crystal & space group & method & computed fundamental gap including spin–orbit effects [eV] \\
\hline
YAu$_{2}$Al$_{5}$ & Immm & r²SCAN & 0.00 \\
ScPtAs & P$\bar{6}$2m & r²SCAN & 0.00 \\
barium tritelluride & Pmm2 & HSE & 0.00 \\
Ti2Au6Zn & C2/m & r²SCAN & 0.00 \\
AgPd$_{2}$Te$_{2}$ & C2/m & r²SCAN & 0.00 \\
Sc$_{3}$Hf$_{3}$NbN$_{8}$ & R$\bar{3}$m & r²SCAN & 0.00 \\
Nb$_{2}$CoIr$_{9}$ & P4/mmm & r²SCAN & 0.00 \\
Cu2Cr3SbS8 & R-3m & r²SCAN & 0.00 \\
Mg$_{2}$HfSn & P4/mmm & r²SCAN & 0.00 \\
Sc$_{3}$BiSb$_{2}$ & C2/c & r²SCAN+rVV10 & 0.00 \\
CaHfSe$_{3}$ & P6$_{3}$/mmc & r²SCAN+rVV10 & 0.00 \\
MgAu2Sn & Cmcm & r²SCAN & 0.00 \\